1. gas-phase reaction InMe2(NMe2) → InHMe2 + MeN=CH2: CCSD(T)//PBE0-D3(BJ) (remark: not checked against measurements) enthalpy change of the reaction at 298 K 113.8 kJ/mol
2. gas-phase reaction MoMe6 + H2O → MoMe5(OH) + CH4: ωB97M-V//PBE0-D3(BJ) (remark: not checked against measurements) enthalpy change of the reaction at 298 K -128.9 kJ/mol, ΔG_rxn at 298 K and 1 bar -127 kJ/mol, ΔG_rxn at 500 K and 1 bar -126 kJ/mol, ΔG_rxn at 700 K and 1 bar -124 kJ/mol
3. vapor-phase reaction of the amidinate Ir(Me-amd)(CO) with SiH4 yielding IrH(Me-amd)(SiH3)(CO), Me-amd: N,N'-dimethylacetamidinate: ωB97M-V//ωB97X-D3(BJ) (remark: this method missed its lab check on transition metals' reaction enthalpies) ΔH of reaction at 298 K -234.7 kJ/mol, free enthalpy of reaction Δ_rG at 100 °C and 1 bar -178.2 kJ/mol, free enthalpy of reaction Δ_rG at 200 °C and 1 bar -162.6 kJ/mol, free enthalpy of reaction Δ_rG at 300 °C and 1 bar -147.3 kJ/mol, free enthalpy of reaction Δ_rG at 400 °C and 1 bar -132.1 kJ/mol
4. gas-phase reaction ZnMe(OEt) → ZnMe(OH) + C2H4: ωB97M(2)//PBE0-D3(BJ) (remark: not checked against measurements) enthalpy change of the reaction at 298 K 49.7 kJ/mol